Computed values

[DFT-r2SCAN] SiO₂ (#136), rutile-type structure, uniaxial tension along [001], other stresses relaxed: Si-O bond length (most elongated bond of this type) under a tensile strain of 12.5% = 1.884 Å, Si-O bond length (most elongated bond of this type) under a tensile strain of 15% = 1.911 Å